rev-vdW-DF2 run on Ti2CdH2 in I4/mmm finished: volume = 11.6 Å³ per atom
r2SCAN meta-GGA run on Ra9Pr4W11O48 in P1, no spin finished: heat of formation = -2.90 eV/atom
r2SCAN+rVV10 run on tetragonal LiCuAs in P4/nmm, #129, no spin finished: mass per unit volume = 5.37 g/cm3, cohesive energy = 3.37 eV/atom, N(EF) = 0.322 per eV per atom
r2SCAN+rVV10 run on trigonal Cs3KBeSe3 in P31c, #159 finished: mass per unit volume = 3.96 g/cm3, cohesive energy = 3.17 eV/atom
HSE06 hybrid DFT run on triclinic PdPt2Cl6 in P-1, #2 finished: theoretical smallest valence-to-conduction band separation at the same k-point = 2.04 eV
r2SCAN meta-GGA run on hexagonal LaMg2 in P63/mmc, #194 finished: magnetic moment per atom = 0.00 Bohr magnetons per atom
r2SCANh run on monoclinic Cs2WO2F4 in C2/m, #12 finished: theoretical smallest valence-to-conduction band separation at the same k-point = 3.85 eV, mass per unit volume = 5.40 g/cm3, signed distance to the hull of all other phases (positive above) = 93 meV/atom
DFT (PBE) run on cubic Ba2PbTiO6 in Fm-3m, #225 finished: shear modulus G = 77.8 GPa, tensile modulus = 195 GPa